At the HSE06 hybrid DFT level, the (11-20) surface of MgHg3Te4 in R3m (9.2 Å film) shows an electron affinity (EA) of 3.92 eV. At the r2SCAN meta-GGA level, Ge substituting for In (Ge_In) in scandium indium carbide (Sc₃InC) in R3̄m (1 in 7) shows a D(E) averaged from about 0.4 eV below to about 0.4 eV above EF of 0.236 states/eV per atom. At the HSE06 hybrid DFT level, the (001) face of scandium bismuth telluride (Sc₃BiTe₂) in Immm (18.6 Å film) shows a D(E) averaged from about 0.2 eV below to about 0.2 eV above EF of 0.592 states/eV per atom. According to r2SCAN+rVV10, the (101̄0) face of Sc₄Rh₂CuZn intermetallic in R3̄m (5.3 Å film) has a calculated Eg of 0.00 eV.